Q: What does rev-vdW-DF2//r²SCAN+rVV10 give for MoF6 adsorbed on a full inhibitor layer of acetic acid (bound by AcOH + OH* → C2H3O2* + H2O; 3.4 per nm²) on amorphous SiO₂ surface with an OH density of 4.1 nm⁻² (1.45 nm² cell) (remark: not checked against measurements; one patch of a glass that a learned potential made; the slab has a lower form)?
A: The molecular adsorption energy (negative if bound) is -0.24 eV.

Task: estimate the rev-vdW-DF2//r²SCAN+rVV10 result for phenol adsorbed on pristine Mo(110) (1.12 nm² cell) (remark: this method missed its lab check on desorption).
Answer: molecular adsorption energy (negative if bound) -2.68 eV

Task: estimate the r²SCAN+rVV10 result for MoCl5 adsorbed on a full inhibitor layer of acetic acid (bound by AcOH + OH* → C2H3O2* + H2O; 6.7 per nm²), less one molecule per cell, on amorphous HfO2 with 6.7 OH per nm² (1.19 nm² cell) (remark: not checked against measurements; includes a rearrangement of the surface; one patch of a glass that a learned potential made).
Answer: molecular adsorption energy (negative if bound) -1.48 eV

Q: What does r²SCAN+rVV10 give for bis(ethylcyclopentadienyl)ruthenium adsorbed on a full inhibitor layer of ethanol (bound by EtOH → C2H5O* + ½ H2; 4.7 per nm²), less one molecule per cell, on pristine Cu(111) (1.48 nm² cell) (remark: not checked against measurements)?
A: The molecular adsorption energy (negative if bound) is -0.77 eV.